First-principles data

LDA run on AsSeCl, neutral arsenic on the selenium site (AsSe) in a sheet, 36 atoms/cell (remark: doubtful) finished: net spin magnetic moment per cell = 0.027 μB, largest atomic spin magnetic moment = 0.004 μB
r2SCAN-L run on Ti₆VMoC₄ [R3m], neutral titanium vacancy (Vac(Ti)) (site 1 of 2), vs. pure elements, 24 atoms/cell (remark: doubtful: it includes the strain energy of another functional's geometry) finished: defect formation enthalpy ΔHf = 3.94 eV
AM05 run on BaMgAl2Si [Imm2], neutral Ba vacancy, 25-atom cell finished: average DOS within approximately ±0.4 eV of the Fermi level = 0.329 states/eV per atom
PBEsol run on Ba3Al2Sn2 [Immm], (100) surface, 11.4 Å film finished: WF = 3.17 eV
HSE06 run on (100)-oriented ThTlTe₂Br surface [P2₁/m], film 9.1 angstroms in thickness finished: EA = 4.24 eV
PET-OMat-S+D3(BJ) (machine-learned potential) run on ordered InSe₀.₈₇₅S₀.₁₂₅ [P3m1], neutral sulfur on the selenium site (SSe) (site 7 of 7), vs. pure elements, 48 atoms/cell finished: defect formation enthalpy ΔHf = -0.21 eV
PBEsol run on CrPt6Au [P4/mmm], neutral H interstitial, 32-atom cell finished: average DOS within approximately ±0.4 eV of the Fermi level = 1.048 states/eV per atom, spin polarization near EF = 32.05 %, net spin magnetic moment per cell = 8.117 μB, largest atomic spin magnetic moment = 2.191 μB
HSE06 run on GeSSe, As substituting for Se in a sheet, 8.33% As (remark: doubtful) finished: WF = 4.45 eV
optB86b-vdW run on AgCuS [Cmcm], neutral copper on the silver site (CuAg), vs. pure elements, 24 atoms/cell (remark: doubtful: it includes the strain energy of another functional's geometry) finished: defect formation enthalpy ΔHf = 0.04 eV
HSE06 run on CoAuSn₄ [R3̄m] finished: theoretical energy band gap = 0.00 eV
PBEsol run on U₄Sb₄BiAs₃ [I4̄2m] finished: total magnetic moment per atom = 0.51 μ_B/atom
r2SCAN run on Hf₂GaAs₃ [P4̄m2] finished: unit-cell parameter a = 3.669 Å, c = 8.239 Å